r2SCAN predicts that ThTiB4 (Cmmm) has a D(E) averaged from about 0.4 eV below to about 0.4 eV above E_F of 0.298 states/eV per atom.

r2SCAN predicts that niobium incorporated on the vanadium sublattice (Nb_{V}) in rocksalt vanadium carbide (site fraction 1/16) has a D(E) averaged from about 0.4 eV below to about 0.4 eV above E_F of 0.524 states/eV per atom.

PW91 predicts that HfTiVN3 (P-3m1) has a D(E) averaged from about 0.4 eV below to about 0.4 eV above E_F of 0.544 states/eV per atom.

LAK predicts that Sn2STe2Se (P2/m) has a D(E) averaged from about 0.4 eV below to about 0.4 eV above E_F of 0.177 states/eV per atom.

r2SCAN gives Ta2TiC3 (I4/mmm) a D(E) averaged from about 0.4 eV below to about 0.4 eV above E_F of 0.291 states/eV per atom.

AM05 gives neutral interstitial oxygen (O_{i}) in hexagonal rhenium diboride (P63/mmc) (supercell size: 54 atoms) a D(E) averaged from about 0.4 eV below to about 0.4 eV above E_F of 0.207 states/eV per atom.

LDA gives niobium incorporated on the molybdenum sublattice (NbMo) (site 2 of 2) in TiMo3S8 (P-6m2) (8.33% Nb-doped) a D(E) averaged from about 0.4 eV below to about 0.4 eV above E_F of 0.223 states/eV per atom.

r2SCAN predicts that Sn2Si4C5Ge (Cm) has a D(E) averaged from about 0.4 eV below to about 0.4 eV above E_F of 0.054 states/eV per atom.